First-principles data

With AM05, we obtain for hexagonal Ru₂B₃ [P6₃/mmc, hexagonal] a density of states within about 0.4 eV of the Fermi level of 0.217 states/eV per atom.
Calculations on the neutral S vacancy (V_{S}) (site 2 of 3) in triclinic Zr₂Hf₂S₃Se₅ [P1, triclinic] (supercell of 48 atoms) with LDA (remark: doubtful) yield a net spin moment of the cell of 0.396 μB and a largest spin moment on one atom of 0.066 μB.
With PBEsol, we obtain for the (112̄0) surface plane of rhombohedral PrKTe₂ [R3̄m, rhombohedral] (slab thickness = 4.6 Å) a largest spin moment on one atom of 2.061 μB.
With HSE06, we obtain for the (001) surface plane of tetragonal Cu₃NiPt₂ [I4₁/amd, tetragonal] (slab thickness = 5.5 Å) (remark: doubtful: the cells may be in different spin or electronic states, so their differences needn't come from the stated change) a density of states within about 0.2 eV of the Fermi level of 0.313 states/eV per atom.